Ni2GeO4 (Fd-3m); WC; largest spin moment on one atom: 1.545 μB [measured: ordered moment 2.2 μB (cubic, for Ni, 4.2 K)]
Cl2CrF4La (I4/mmm), +2% equibiaxial strain in (001), other strain components zero; HSE; largest spin moment on one atom: 2.603 μB